DFT (r2SCAN) predicts that orthorhombic Bi3Sb in Pmc2_1 has a net magnetization of 0.00 μB per atom.

DFT (r2SCAN) predicts that monoclinic Li4GeO4 in C2/c has a theoretical band gap of 4.85 eV.

DFT (r2SCAN) gives monoclinic TbPd3Ge4 in C2/m (remark: 4f moments left out) a net magnetization of 0.00 μB per atom.

DFT (r2SCAN) gives monoclinic KCo2O4 in C2/m (remark: the magnetic order is undecided) a maximum local magnetic moment of 0.39 μ_B, a saturation magnetisation μ_0M_s of 0.14 T, an abs(P(E_F)) of 100 % and a lowest energy among non-FM spin configurations, referenced to FM of 0.0 meV per magnetic atom.

r²SCAN+U predicts that monoclinic NaCa2Fe2O5 in C2 has a volume of 11.7 Å³/atom.

r²SCAN+U gives tetragonal Cr2ThSi2O8 in P422 a density of 5.97 g cm⁻³ and a decomposition energy (negative if stable) of 195 meV per atom.

r²SCAN+U predicts that orthorhombic NiFeCrO4 in Imma has a theoretical band gap of 1.98 eV.

DFT (r2SCAN) gives tetragonal LaOs2P2 in I4/mmm a formation energy from the elements of -0.88 eV atom⁻¹.

DFT-PBE predicts that monoclinic WNi2Os3 in P2_1/m (no spin) has a volume of 13.5 Å³/atom.

DFT (r2SCAN) predicts that monoclinic Ba2PdPt2B2 in C2/m has a formation energy from the elements of -0.61 eV atom⁻¹.

DFT (r2SCAN) predicts that monoclinic Ca2CrRuO6 in P2_1/m has a maximum local magnetic moment of 2.13 μ_B, a saturation magnetisation μ_0M_s of 0.00 T and a lowest energy among non-FM spin configurations, referenced to FM of -148 meV per magnetic atom.

DFT (r2SCAN) predicts that hexagonal Lu5Bi3 in P6_3/mcm has a net magnetization of 0.12 μB per atom.